DFT results

Compound & Symmetry & Functional & E$_{f}$ [eV atom⁻¹] \\
\hline
Fr$_{4}$CuBr$_{3}$ & Cmmm, no. 65 & PBEsol & -1.18 \\
Ca$_{4}$Au$_{4}$BiSb$_{3}$ & P$\bar{4}$3m, no. 215 & HSE06 & -0.85 \\